We ran HSE06 hybrid DFT on the (110) facet of PdPt4Ru (P4/mmm) (thickness t = 5.8 Å) and found that its calculated band gap is 0.0 eV.
When a neutral Sb vacancy defect (VSb) in InPd7Sb2 (I4/mmm) (cell size N_atoms = 30) is calculated with r2SCAN meta-GGA, the mean outward shift of the defect site's first shell of neighbours is -0.067 Å and the largest shift of a host atom is 0.161 Å.
We ran HSE06+D3(BJ) on a nanosheet of ZnSnSe2 (P63mc) (1 ML) (remark: doubtful) and found that its ionization potential is 6.8 eV.
We ran rev-vdW-DF2 on MgScIrPt (P4mm) and found that its density of states within about 0.4 eV of the Fermi level is 0.267 states/eV per atom.